{"formula": "interstitial H inside the layer in free-standing monolayer 1T-PtSe2", "xc": "rev-vdW-DF2", "remark": "not checked against measurements", "formation energy when neutral (from H2 gas) [eV]": 0.93}
{"formula": "CH3I on the Si-terminated PtSi(011) surface (axes b < a < c)", "xc": "rev-vdW-DF2", "remark": "this method missed its lab check on binding energies", "harmonic free energy of adsorption at 10 Pa (200 °C) [eV]": 0.55, "harmonic free energy of adsorption at 10 Pa (300 °C) [eV]": 0.76, "harmonic free energy of adsorption at 10 Pa (400 °C) [eV]": 0.97}
{"formula": "the gas-phase ligand exchange Ir(acac)(cod) + BH3 → IrH(cod) + BH2OC(CH3)(CHC(CH3)(O))", "case": "acac: acetylacetonate, cod: 1,5-cyclooctadiene", "xc": "transition-state theory with Eckart tunneling on r²SCAN-D4//ωB97X-D3(BJ)", "remark": "not checked against measurements; overstated, as the saddle lies below the reactants; the pair may be trapped as a complex", "log10 of the rate constant in cm³ molecule⁻¹ s⁻¹ (100 °C, high-pressure limit)": -10.1, "log10 of the rate constant in cm³ molecule⁻¹ s⁻¹ (200 °C, high-pressure limit)": -9.6, "log10 of the rate constant in cm³ molecule⁻¹ s⁻¹ (300 °C, high-pressure limit)": -9.4, "log10 of the rate constant in cm³ molecule⁻¹ s⁻¹ (400 °C, high-pressure limit)": -9.5}
{"formula": "adsorbed SiH3OH on W(110)", "xc": "optB88-vdW//rev-vdW-DF2", "remark": "the same calculation in rev-vdW-DF2 missed its lab check; some starts fell apart, so it may be short-lived", "adsorption energy (negative if bound) [eV]": -2.60, "formation energy (against H2O(g), SiH4(g) and H2(g)) [eV]": -3.28}
{"formula": "Si–Si bond rupture in aqueous medium with NH3 as the etching species (silicon represented by the cluster Si(SiH3)2(OH)–SiH3)", "case": "extra explicit H2O: 3, etchant: 1 mol/L, pathway: direct, no adduct", "xc": "LC-ωPBE-D3(BJ)/SMD//B3LYP-D4", "remark": "this method missed its lab check", "Gibbs energy of the reactant complex relative to the separated reactants (25 °C) [kJ/mol]": 17.8, "Gibbs energy of the first transition state relative to the separated reactants (Si-N forms and Si-Si breaks, 25 °C) [kJ/mol]": 132.3, "Gibbs energy of the intermediate relative to the separated reactants (with the bond broken and a new group on the center, 25 °C) [kJ/mol]": 119.7, "Gibbs energy of the second transition state relative to the separated reactants (H transfer, 25 °C) [kJ/mol]": 117.1, "Gibbs energy of the product complex relative to the separated reactants (25 °C) [kJ/mol]": -22.9}
{"formula": "α-quartz SiO2", "sg": "#154", "case": "Ge_{Si}, charge -1, spin 1/2, about C1 symmetry, nucleus: O with 1 Si at 1.58 Å and 1 Ge at 1.81 Å, 1.81 Å from the atom with the most spin", "xc": "PBEsol on HSE06 geometries", "remark": "a lower, rearranged state exists", "isotropic ¹⁷O hyperfine coupling a [MHz]": -67.5, "axial ¹⁷O hyperfine coupling b (A∥ = a + 2b) [MHz]": -3.47, "quadrupole coupling eQVzz/h of ¹⁷O [MHz]": -5.88, "net spin on the atom (in its Voronoi cell) [electrons]": 0.028}
{"formula": "Si(CH3)3(OH)* → Si(CH3)3* + OH* on Mo(110)", "xc": "rev-vdW-DF2", "remark": "this method missed its lab check", "activation barrier from the adsorbed reactant [eV]": 0.51, "energy of the transition state relative to the gas-phase reactant [eV]": -0.50}
{"formula": "amorphous InGaZnO4 of low density (5.53 g/cm³)", "case": "O atom (bonded to 3 In and 1 Zn; 3.71 Å from the defect) at an O vacancy (charge +2; the missing O was bonded to 2 Ga and 3 Zn; nearest metals Zn at 2.1 Å, Ga at 2.2 Å, Zn at 2.4 Å, Zn at 2.4 Å and Ga at 2.8 Å)", "xc": "HSE06 on r²SCAN geometries", "remark": "such values missed their lab check; a learned potential made the glass; includes a lasting rearrangement of the glass; the sign means little, as η is near 1", "quadrupole coupling C_Q of ¹⁷O [MHz]": 3.48}
{"formula": "bare amorphous HfO2", "case": "etch step *HfF + HF(g) → *HfF-F + H (on 1 O) (HF splitting its H-F bond; once the site has reacted with 1 HF), 1.19 nm² cell", "xc": "r²SCAN+rVV10", "remark": "one patch of a glass that a learned potential made", "zero-point correction to the activation barrier (from the adsorbed state) [eV]": -0.08, "zero-point correction to the transition-state energy (relative to the separated reactants) [eV]": 0.00, "zero-point correction to the adsorption energy before reaction [eV]": 0.08, "zero-point correction to the reaction energy (from the separated reactants to the product) [eV]": 0.12}
{"formula": "OH-terminated amorphous Ta2O5 (4.7 OH nm⁻²)", "case": "reaction OH* + Hacac → acac* + H2O (Hacac = acetylacetone (enol)), 1.27 nm² supercell", "xc": "HSE06-D3(BJ)//r²SCAN+rVV10", "remark": "r2SCAN+rVV10 missed its lab check on barriers; one patch of a glass that a learned potential made; the slab has a lower form", "activation barrier (from the adsorbed state) [eV]": 0.44, "transition-state energy (relative to the separated reactants) [eV]": -1.02}
{"formula": "amorphous mixed oxide of indium, gallium and zinc in the atomic proportions 3:1:1", "case": "O vacancy (charge +1; the missing O was bonded to 2 In and 1 Zn; nearest metals In at 1.5 Å, In at 2.5 Å, Zn at 2.7 Å, Ga at 3.2 Å and In at 3.5 Å)", "xc": "HSE", "remark": "not checked against measurements; a learned potential made the glass", "energy relative to the mean of the two neighbouring charge states (positive if this form is never stable) [eV]": 0.80}
{"formula": "the gas-phase insertion SiCl4 + SiH2 → SiH2ClSiCl3", "xc": "ωB97M-V//ωB97X-D3(BJ)", "Eckart tunneling factor at the highest transition state (100 °C)": 1, "Eckart tunneling factor at the highest transition state (200 °C)": 1, "Eckart tunneling factor at the highest transition state (300 °C)": 1, "Eckart tunneling factor at the highest transition state (400 °C)": 1}
{"formula": "zinc-blende InAs", "case": "Te_{As}", "xc": "r²SCAN+rVV10", "Bader charge of the Te atom (defect charge +1) [e]": -0.65}
{"formula": "amorphous mixed oxide of indium, gallium and zinc in the atomic proportions 1:3:2", "case": "In atom (bonded to 5 O and 1 H; to 6 O without the defect; 2.03 Å from the defect) at an O vacancy holding two H (charge 0; as two H on metals; the missing O was bonded to 1 In, 1 Ga and 2 Zn; nearest metals Zn at 1.7 Å, Ga at 1.9 Å, Zn at 2.3 Å, In at 2.4 Å and Zn at 3.5 Å)", "xc": "r²SCAN", "remark": "such values missed their lab check, which had only other elements; a learned potential made the glass", "quadrupole coupling C_Q of ¹¹⁵In [MHz]": 145, "field-gradient asymmetry η": 0.86}
{"formula": "gaseous SnMeBr2", "case": "name: dibromo(methyl)tin", "xc": "binary-encounter-Bethe (BEB) theory on Hartree-Fock orbitals with an ωB97M-V threshold", "remark": "not checked against measurements", "total electron-impact ionization cross section at 10 eV [Å²]": 0.213, "total electron-impact ionization cross section at 12 eV [Å²]": 0.855, "total electron-impact ionization cross section at 15 eV [Å²]": 3.23, "total electron-impact ionization cross section at 20 eV [Å²]": 6.98, "total electron-impact ionization cross section at 30 eV [Å²]": 11.5, "total electron-impact ionization cross section at 50 eV [Å²]": 14.5}
{"formula": "single Cl adatom on a suspended Sb monolayer with the buckled hexagonal structure", "xc": "HSE", "remark": "such sites, shapes and spins missed their lab check", "height of the Cl atom above the sheet's outer atomic plane (charge 0) [Å]": 2.06, "Bader charge of the Cl atom (charge 0) [e]": -0.61, "net spin moment (charge -1) [μB]": 0.0, "distance from the Cl atom to its nearest neighbour, Sb (charge -1) [Å]": 3.01, "height of the Cl atom above the sheet's outer atomic plane (charge -1) [Å]": 1.96, "Bader charge of the Cl atom (charge -1) [e]": -0.73}
{"formula": "β-Si3N4(0001) covered with NH2 (6.0 nm⁻²) and NH (6.0 nm⁻²)", "case": "band of the rock of CH3 bonded to C (mixed with the rock of CH3 bonded to N; C-C stretch of CH3 bonded to C; the highest in wavenumber of 3 such; 2 modes per cell) at the reacting site after the step N-H* + Hf(NEtMe)4 → N-Hf(NEtMe)3* + HNEtMe, cell area 1.5 nm²", "xc": "r²SCAN+rVV10", "remark": "such values missed their lab check in r2SCAN+rVV10; the product may have lower forms", "harmonic wavenumber (intensity-weighted mean) [cm-1]": 1071}
{"formula": "single Pt atom on defective monolayer h-BN (free-standing, 4-atom vacancy: one B and its three first neighbours)", "case": "relaxed adsorption geometry", "xc": "r²SCAN+rVV10", "remark": "this method missed its lab check", "distance from the sheet's mid-plane [Å]": 0.00}
{"formula": "Rh", "sg": "#225", "case": "[100] tensile test at a constant confining pressure of 4 GPa, other stresses relaxed, stress and strain measured from the hydrostatically compressed state", "xc": "r²SCAN", "remark": "run without spin, though a magnetic state lies lower at the highest stress; past the first instability in r2SCAN", "transverse strain (perpendicular to the load and to [010], at 12.5% tensile strain) [%]": -3.1, "transverse strain (perpendicular to the load and to [010], at 15% tensile strain) [%]": -3.6, "transverse strain (perpendicular to the load and to [010], at 17.5% tensile strain) [%]": -4.2, "transverse strain (perpendicular to the load and to [010], at 20% tensile strain) [%]": -4.8, "transverse strain (perpendicular to the load and to [010], at 22.5% tensile strain) [%]": -5.2, "transverse strain (perpendicular to the load and to [010], at 25% tensile strain) [%]": -5.6}
{"formula": "copper on the Ru sublattice at the Σ3 (111)[1-10] symmetric tilt grain boundary in RuAl with the CsCl structure", "case": "1.62 solutes per nm² of boundary", "xc": "r²SCAN", "remark": "the solute's site lies off the boundary plane", "shortest Cu-Ru distance [Å]": 2.46, "shortest Cu-Al distance [Å]": 2.46, "Bader charge of the Cu solute [e]": -0.98, "expansion normal to the boundary, relative to the clean one [Å]": -0.01}
{"formula": "rutile SnO2", "sg": "P42/mnm", "case": "interstitial Li, in the lowest form on its migration path", "xc": "r²SCAN", "remark": "not checked against measurements", "lowest principal value of the elastic dipole (positive if it expands the crystal) (charge +1, Fermi level at the valence band top) [eV]": 2.1, "middle principal value of the elastic dipole (positive if it expands the crystal) (charge +1, Fermi level at the valence band top) [eV]": 6.1, "highest principal value of the elastic dipole (positive if it expands the crystal) (charge +1, Fermi level at the valence band top) [eV]": 6.1}
{"formula": "star-C4 adsorbed on Si-terminated NiSi2(111)", "case": "star-C4: three bare carbon atoms around a fourth", "xc": "rev-vdW-DF2", "remark": "the surface itself rearranges", "net Bader charge on the adsorbate [e]": -4.38, "work function change on adsorption (one adsorbate per 1.15 nm²) [eV]": -0.09, "highest harmonic wavenumber of the adsorbate [cm-1]": 1293}
{"formula": "P42/nmc tetragonal HfO2, Sr on 3.12% of cation sites, compensating O vacancies on 1.56% of O sites", "case": "εxx = εyy = +3% referred to the polar phase's (111) plane, this phase's own lowest-energy orientation, one SQS realization, Hf31SrO63", "xc": "HSE06 on r²SCAN+rVV10 geometries", "remark": "not checked against measurements; the tetragonal cell is distorted, and is tetragonal only on average", "calculated band gap (counting any defect levels) [eV]": 5.8}
{"formula": "RuSb", "sg": "#62", "xc": "r²SCAN + Boltzmann transport", "remark": "this method missed its lab check; the mean free path is too short for Boltzmann transport to be reliable", "phonon-limited resistivity at 373 K (along a) [μΩ cm]": 125, "phonon-limited resistivity at 373 K (along b) [μΩ cm]": 44.7, "phonon-limited resistivity at 373 K (along c) [μΩ cm]": 88.8, "phonon-limited resistivity at 373 K (averaged over directions) [μΩ cm]": 72.1}